Relaxed structures from a DFT study of interstitial Be at the In core of the 30° Shockley partial in InP (F-43m)

They can include metastable forms and reference structures, such as a clean host or a free molecule. Learned potentials proposed many of the starting structures, and made any amorphous part.

The defect in the dipole's cell (BeIn288P288), relaxed in r2SCAN:
577
Lattice="22.3452 -20.4671 0.9988 21.172 20.4671 -0.9253 0 0 16.707" pbc="T T T"
P 13.005 9.796 -0.403
In 27.547 7.218 -0.257
P 27.513 9.774 -0.251
In 15.432 10.646 -0.272
In 29.912 10.631 -0.337
P 17.893 6.389 -0.222
P 25.14 6.373 -0.195
In 20.313 7.226 -0.187
P 20.284 9.781 -0.199
In 22.698 10.626 -0.194
P 15.459 13.21 -0.249
P 22.7 13.183 -0.15
In 17.888 14.045 -0.161
In 25.106 14.032 -0.187
P 17.962 16.603 -0.062
P 25.132 16.588 -0.1
In 15.859 0.441 0.04
In 20.385 17.471 -0.041
P 13.523 -0.483 0.148
P 18.295 -3.837 0.212
In 28.008 -2.967 0.226
In 13.55 -3.04 0.303
P 30.534 -7.218 0.392
P 32.985 -3.728 0.358
In 11.179 -6.576 0.495
In 32.953 -6.307 0.48
P 11.228 -4.058 0.505
P 8.739 -7.292 0.629
In 6.349 -3.01 0.752
In 35.42 -2.929 0.867
P 6.396 -0.446 0.886
In 4.062 0.468 1.01
P 42.943 -0.437 1.115
In 40.54 0.423 1.18
P 35.64 -0.407 1.326
P 4.408 3.003 1.261
In 6.859 3.834 1.317
P 6.922 6.391 1.43
In 35.928 3.875 1.53
P 9.978 -0.642 1.645
P 35.968 6.429 1.572
In 9.36 7.21 1.623
P 11.892 2.921 1.726
P 33.517 3.131 1.674
In 31.151 7.263 1.686
P 31.134 9.814 1.731
In 11.795 10.679 1.667
In 14.302 3.828 1.85
P 14.243 6.386 1.769
P 28.761 6.382 1.822
P 16.65 9.794 1.828
In 26.313 10.622 1.846
P 31.259 -0.461 1.923
P 26.423 2.97 1.947
In 28.825 3.822 1.867
P 21.524 6.375 1.908
In 16.667 7.235 1.855
In 23.937 7.22 1.897
P 23.904 9.777 1.891
In 19.073 10.633 1.888
P 19.091 13.191 1.929
P 26.307 13.179 1.887
In 21.506 14.044 1.946
In 26.567 0.417 2.032
P 19.182 2.975 1.957
In 21.596 3.82 1.97
P 21.566 16.602 2.043
In 23.977 17.467 2.014
P 24.168 -0.444 2.094
In 19.349 0.425 2.136
P 16.947 -0.429 2.19
In 12.246 0.409 2.152
P 19.522 -17.486 2.317
In 21.93 -16.623 2.267
P 22.003 -14.064 2.348
In 21.996 -6.394 2.344
P 21.93 -3.839 2.265
In 17.103 -2.984 2.306
In 24.344 -2.994 2.267
In 33.501 0.657 2.257
In 17.196 -13.198 2.412
In 24.419 -13.212 2.352
P 24.445 -10.653 2.38
P 17.202 -10.643 2.438
In 19.61 -9.797 2.386
In 26.866 -9.806 2.423
P 19.585 -7.241 2.366
P 26.859 -7.247 2.388
P 14.71 -3.853 2.418
P 29.236 -3.834 2.352
In 31.659 -2.95 2.382
In 14.753 -6.411 2.458
In 29.281 -6.391 2.461
In 9.965 -3.108 2.489
P 31.727 -10.681 2.565
In 12.376 -9.831 2.577
P 12.359 -7.279 2.62
P 34.164 -7.213 2.599
In 7.536 -6.444 2.727
In 36.598 -6.396 2.839
P 7.562 -3.891 2.789
In 7.825 0.427 2.817
P 36.658 -3.839 2.941
In 39.104 -3.011 3.036
P 2.97 -0.44 3.114
In 0.579 0.434 3.173
P 39.362 -0.462 3.264
In 36.972 0.369 3.401
P 8.135 2.928 3.389
P 37.091 2.954 3.592
P 10.583 6.311 3.734
In 34.775 7.257 3.678
In 10.592 3.727 3.754
In 32.365 3.989 3.781
P 32.341 6.515 3.793
In 12.999 7.218 3.839
P 13.004 9.792 3.777
In 29.932 10.641 3.835
P 30.023 2.964 3.944
In 27.56 7.229 3.916
P 27.527 9.786 3.924
In 15.43 10.64 3.91
P 15.455 13.203 3.941
In 30.063 0.381 4.012
P 15.525 2.97 3.975
In 17.952 3.82 4.031
In 25.221 3.818 4.033
P 17.885 6.378 3.956
P 25.154 6.375 3.981
In 20.307 7.222 3.991
P 20.285 9.781 3.978
In 22.7 10.632 3.982
P 22.714 13.192 4.025
In 17.882 14.038 4.021
In 25.124 14.049 3.989
P 22.817 2.968 4.064
P 17.947 16.594 4.128
P 25.19 16.612 4.075
In 20.366 17.462 4.142
P 27.686 -0.46 4.167
P 20.586 -0.439 4.21
In 15.663 0.425 4.242
In 22.982 0.416 4.184
In 20.722 -2.991 4.35
P 23.127 -17.476 4.354
In 18.31 -16.633 4.415
In 25.548 -16.614 4.356
P 25.627 -14.057 4.446
In 20.794 -13.214 4.443
P 23.206 -7.247 4.442
P 25.56 -3.852 4.377
P 18.32 -3.843 4.387
In 27.978 -2.997 4.41
P 13.223 -0.438 4.378
P 18.386 -14.07 4.488
In 28.052 -13.209 4.51
P 20.811 -10.653 4.473
P 28.091 -10.647 4.523
In 16.002 -9.805 4.538
In 23.226 -9.805 4.465
P 15.977 -7.253 4.529
In 18.379 -6.398 4.458
In 25.625 -6.406 4.465
P 32.993 -3.728 4.536
In 13.477 -2.99 4.485
P 13.604 -10.665 4.634
In 30.519 -9.794 4.633
P 30.534 -7.221 4.569
In 11.117 -6.368 4.682
In 32.955 -6.311 4.659
P 11.061 -3.775 4.699
P 8.737 -7.269 4.805
In 6.435 -3.004 4.92
In 35.454 -2.957 5.038
P 6.734 -0.442 5.01
In 33.538 0.649 5.041
In 4.286 0.425 5.152
P 42.886 -0.446 5.309
In 40.5 0.428 5.386
P 4.443 2.98 5.427
P 35.797 -0.455 5.535
In 6.882 3.816 5.475
P 6.932 6.379 5.593
In 35.933 3.869 5.694
P 35.973 6.423 5.756
In 9.363 7.209 5.792
In 11.794 10.682 5.845
P 11.84 2.886 5.934
P 33.53 3.105 5.853
In 31.139 7.286 5.905
P 31.131 9.83 5.922
In 14.272 3.797 6.038
In 28.819 3.822 6.023
P 14.228 6.363 5.95
P 28.758 6.382 6.002
In 16.656 7.221 6.033
P 16.646 9.783 6.008
In 26.313 10.616 6.021
P 31.375 -0.401 6.088
P 19.19 2.975 6.13
P 26.42 2.968 6.13
In 21.603 3.818 6.144
P 21.527 6.373 6.082
In 23.94 7.217 6.069
P 23.904 9.773 6.065
In 19.07 10.627 6.064
P 19.092 13.186 6.106
P 26.301 13.17 6.068
In 21.507 14.043 6.119
P 21.571 16.603 6.212
In 23.982 17.476 6.173
P 16.972 -0.438 6.288
P 24.15 -0.449 6.303
In 19.368 0.424 6.272
In 26.539 0.415 6.264
In 21.917 -16.619 6.448
P 19.506 -17.483 6.497
P 21.997 -14.062 6.527
In 24.412 -13.203 6.531
In 21.993 -6.398 6.527
P 14.712 -3.861 6.545
P 21.925 -3.842 6.454
P 29.247 -3.822 6.524
In 17.104 -2.991 6.463
In 24.338 -2.999 6.452
In 31.665 -2.913 6.548
In 17.201 -13.2 6.589
P 17.201 -10.644 6.624
P 24.444 -10.646 6.557
In 19.609 -9.799 6.568
In 26.867 -9.801 6.603
P 19.581 -7.242 6.552
P 26.863 -7.241 6.565
In 14.76 -6.417 6.616
In 29.286 -6.383 6.636
In 12.103 0.401 6.573
P 31.729 -10.682 6.74
In 12.378 -9.834 6.714
P 12.362 -7.284 6.71
P 34.161 -7.21 6.78
In 7.531 -6.463 6.916
In 9.928 -3.108 6.928
In 36.595 -6.395 7.03
P 7.53 -3.913 7.009
P 36.645 -3.836 7.147
In 39.091 -3.013 7.227
P 2.998 -0.428 7.208
In 7.681 0.445 7.242
In 0.598 0.434 7.304
P 39.343 -0.463 7.486
P 8.09 2.965 7.591
In 36.968 0.411 7.664
P 9.932 -0.633 7.752
P 37.082 2.98 7.782
In 10.56 3.747 7.95
P 10.575 6.326 7.914
In 34.774 7.275 7.856
In 32.363 3.926 7.987
P 32.359 6.466 7.978
In 12.996 7.223 8.016
P 13.005 9.796 7.953
In 29.913 10.627 8.027
P 15.554 2.975 8.148
P 30.002 2.995 8.128
P 17.893 6.389 8.131
In 27.551 7.213 8.1
P 27.515 9.77 8.104
In 15.431 10.644 8.09
P 15.459 13.208 8.126
In 30.155 0.44 8.2
P 22.811 2.964 8.246
In 17.968 3.837 8.201
In 25.218 3.814 8.218
P 25.144 6.369 8.161
In 20.314 7.226 8.165
P 20.285 9.781 8.154
In 22.699 10.626 8.157
P 22.701 13.182 8.201
In 17.888 14.042 8.199
In 25.107 14.032 8.165
P 27.776 -0.447 8.347
In 33.535 0.655 8.273
P 17.96 16.599 8.306
P 25.132 16.588 8.252
In 20.384 17.47 8.318
P 20.541 -0.434 8.399
In 15.86 0.441 8.393
In 22.949 0.411 8.383
P 23.135 -17.477 8.52
In 25.558 -16.616 8.514
In 20.705 -2.986 8.53
P 13.523 -0.483 8.502
In 18.313 -16.629 8.604
P 25.631 -14.058 8.612
In 20.795 -13.213 8.624
In 23.23 -9.802 8.645
P 23.214 -7.245 8.619
In 18.365 -6.393 8.638
In 25.633 -6.399 8.643
P 18.297 -3.835 8.567
P 25.574 -3.843 8.554
In 27.994 -2.993 8.589
P 18.387 -14.069 8.668
In 28.06 -13.22 8.677
P 20.816 -10.653 8.651
P 28.093 -10.654 8.698
In 15.988 -9.8 8.717
P 15.957 -7.242 8.711
P 30.532 -7.221 8.746
P 32.976 -3.715 8.713
In 13.55 -3.04 8.657
P 13.578 -10.636 8.813
In 30.519 -9.795 8.81
In 11.179 -6.576 8.85
In 32.949 -6.3 8.836
P 11.228 -4.058 8.859
P 8.741 -7.296 8.986
In 6.349 -3.011 9.103
In 35.426 -2.922 9.235
P 6.394 -0.446 9.238
In 4.061 0.468 9.362
P 42.945 -0.438 9.484
In 40.545 0.425 9.575
P 4.408 3.003 9.614
In 6.859 3.835 9.67
P 35.645 -0.395 9.762
P 6.923 6.392 9.784
In 35.912 3.855 9.899
P 35.965 6.411 9.927
P 9.977 -0.642 9.995
In 9.36 7.213 9.977
In 11.795 10.687 10.021
P 11.892 2.921 10.079
P 33.528 3.004 10.07
P 14.243 6.386 10.122
In 31.15 7.263 10.086
P 31.135 9.813 10.101
In 14.301 3.828 10.203
In 28.824 3.822 10.239
P 28.761 6.381 10.184
In 16.668 7.233 10.209
In 23.935 7.22 10.249
P 16.652 9.791 10.185
P 23.904 9.777 10.243
In 19.075 10.632 10.242
In 26.312 10.622 10.199
P 26.306 13.179 10.239
P 31.387 -0.393 10.33
P 19.181 2.974 10.31
P 26.426 2.966 10.31
In 21.595 3.82 10.323
P 21.523 6.375 10.261
P 19.094 13.189 10.286
In 21.508 14.043 10.3
In 26.597 0.415 10.443
P 21.569 16.6 10.398
In 23.979 17.467 10.367
P 16.946 -0.43 10.544
P 24.192 -0.442 10.469
In 12.245 0.409 10.504
In 19.347 0.425 10.491
In 21.931 -16.622 10.622
P 21.932 -3.839 10.622
In 24.347 -2.993 10.629
P 19.521 -17.483 10.675
P 22.003 -14.063 10.704
In 24.42 -13.21 10.707
P 24.447 -10.65 10.735
In 19.608 -9.8 10.741
P 19.585 -7.243 10.721
P 26.863 -7.241 10.743
In 21.997 -6.395 10.701
P 29.245 -3.822 10.707
In 17.103 -2.984 10.661
In 31.662 -2.914 10.745
In 17.194 -13.208 10.767
P 17.2 -10.651 10.793
In 26.868 -9.801 10.777
In 14.753 -6.412 10.813
In 29.286 -6.382 10.814
P 14.709 -3.853 10.772
In 9.964 -3.108 10.842
P 31.729 -10.678 10.921
In 12.377 -9.832 10.935
P 12.358 -7.28 10.975
P 34.162 -7.203 10.954
In 7.535 -6.442 11.081
P 7.561 -3.89 11.142
In 36.59 -6.371 11.205
In 7.826 0.428 11.168
P 36.637 -3.806 11.329
In 39.091 -3.007 11.399
In 33.56 0.639 11.399
P 2.976 -0.44 11.47
In 0.588 0.435 11.535
P 39.337 -0.458 11.651
P 8.135 2.929 11.742
In 36.957 0.402 11.881
P 37.102 2.979 11.961
In 34.776 7.246 12.036
In 10.592 3.728 12.107
P 10.585 6.313 12.088
P 13.005 9.794 12.129
In 32.393 3.917 12.211
P 32.359 6.454 12.164
In 13.001 7.22 12.192
In 29.927 10.649 12.195
P 15.524 2.97 12.328
P 30.024 2.97 12.315
P 17.885 6.376 12.309
P 25.149 6.378 12.334
In 20.306 7.222 12.344
In 27.554 7.232 12.274
P 20.286 9.779 12.331
P 27.524 9.789 12.278
In 15.43 10.645 12.263
In 22.701 10.632 12.335
P 15.456 13.209 12.293
In 25.125 14.049 12.342
P 22.813 2.968 12.417
In 17.951 3.819 12.383
In 25.216 3.821 12.391
P 22.716 13.191 12.378
In 17.883 14.043 12.376
P 25.192 16.612 12.427
In 22.979 0.417 12.542
In 30.202 0.399 12.49
P 17.947 16.599 12.484
In 20.367 17.461 12.496
P 20.584 -0.44 12.564
P 27.794 -0.44 12.555
In 15.659 0.424 12.594
P 23.13 -17.474 12.707
In 25.551 -16.611 12.709
P 18.319 -3.845 12.741
P 25.578 -3.839 12.735
In 20.721 -2.992 12.705
P 13.22 -0.438 12.73
In 18.322 -16.624 12.778
P 18.388 -14.064 12.845
P 25.63 -14.053 12.799
In 20.796 -13.208 12.799
P 20.815 -10.648 12.828
In 23.23 -9.798 12.82
P 23.215 -7.24 12.796
In 18.378 -6.401 12.812
In 25.636 -6.395 12.821
In 13.476 -2.99 12.838
In 28 -2.984 12.775
In 28.054 -13.204 12.864
P 28.094 -10.641 12.877
In 16 -9.812 12.893
P 15.976 -7.258 12.883
P 30.537 -7.212 12.923
P 32.985 -3.717 12.888
P 13.602 -10.675 12.988
In 30.52 -9.785 12.988
In 11.116 -6.367 13.036
In 32.954 -6.295 13.013
P 11.059 -3.774 13.053
P 8.734 -7.264 13.16
In 6.436 -3.002 13.272
In 35.408 -2.854 13.407
P 6.74 -0.441 13.363
In 4.294 0.427 13.505
P 42.89 -0.447 13.666
In 40.505 0.428 13.758
P 4.446 2.983 13.78
In 6.884 3.819 13.828
P 35.539 -0.32 13.913
Be 33.598 0.691 13.9
P 6.934 6.382 13.946
In 35.893 3.835 14.064
P 35.957 6.396 14.113
In 9.365 7.213 14.145
P 33.563 2.853 14.201
In 11.797 10.687 14.196
P 11.84 2.886 14.287
P 14.229 6.363 14.303
In 31.147 7.276 14.257
P 31.131 9.822 14.271
In 14.272 3.797 14.392
In 28.811 3.831 14.387
P 21.524 6.375 14.435
P 28.756 6.39 14.354
In 16.656 7.221 14.385
In 23.936 7.22 14.422
P 16.648 9.782 14.357
P 23.901 9.775 14.419
In 19.071 10.627 14.417
In 26.31 10.618 14.375
P 26.299 13.173 14.422
P 31.69 -0.272 14.501
P 19.186 2.974 14.483
P 26.415 2.968 14.481
In 21.599 3.82 14.497
P 19.096 13.185 14.458
In 21.51 14.042 14.472
In 23.985 17.476 14.525
P 16.965 -0.44 14.639
In 19.359 0.424 14.622
In 26.555 0.413 14.614
P 21.575 16.601 14.563
P 24.159 -0.445 14.65
In 21.925 -16.613 14.802
P 21.929 -3.841 14.807
In 17.102 -2.992 14.815
In 24.343 -2.995 14.807
P 19.518 -17.48 14.854
P 22.004 -14.055 14.881
In 17.186 -13.217 14.947
In 24.418 -13.194 14.885
P 24.454 -10.635 14.91
In 19.604 -9.804 14.922
P 19.581 -7.245 14.905
P 26.885 -7.218 14.92
In 21.994 -6.398 14.881
P 14.71 -3.863 14.897
P 29.3 -3.773 14.882
In 31.721 -2.815 14.908
In 12.103 0.401 14.927
P 17.196 -10.657 14.978
In 26.877 -9.782 14.957
In 14.758 -6.419 14.969
In 29.311 -6.343 14.991
P 31.731 -10.678 15.093
In 12.376 -9.837 15.067
P 12.361 -7.286 15.062
P 34.164 -7.206 15.128
In 7.528 -6.456 15.269
In 9.928 -3.107 15.282
In 36.591 -6.366 15.367
P 7.529 -3.909 15.363
P 36.638 -3.803 15.473
In 39.086 -2.988 15.574
P 3.007 -0.428 15.56
In 7.683 0.446 15.597
In 0.61 0.435 15.654
P 39.279 -0.436 15.822
P 8.091 2.966 15.945
In 36.868 0.433 15.956
P 9.933 -0.632 16.108
P 37.096 2.992 16.135
In 32.398 3.845 16.241
In 34.757 7.268 16.205
In 10.561 3.747 16.303
P 10.575 6.327 16.266
P 32.361 6.411 16.304
In 12.997 7.223 16.369
In 30.232 0.448 16.476
P 15.554 2.975 16.502
P 30.009 2.998 16.47
P 22.806 2.966 16.596
In 17.967 3.837 16.555
In 25.212 3.817 16.565
P 20.531 -0.435 16.745
P 27.82 -0.423 16.675
In 22.935 0.412 16.719
P 23.14 -17.475 16.874
In 25.561 -16.614 16.868
P 25.588 -3.833 16.906
In 20.702 -2.987 16.88
In 18.318 -16.623 16.955
P 18.391 -14.063 17.023
P 25.633 -14.056 16.964
In 20.797 -13.207 16.976
In 28.061 -13.218 17.03
P 20.82 -10.649 17.004
In 23.233 -9.797 16.997
P 23.221 -7.239 16.971
In 18.363 -6.395 16.99
In 25.64 -6.39 16.994
P 28.095 -10.652 17.05
In 15.984 -9.804 17.069
P 15.956 -7.245 17.063
P 13.575 -10.641 17.164
In 30.52 -9.793 17.161
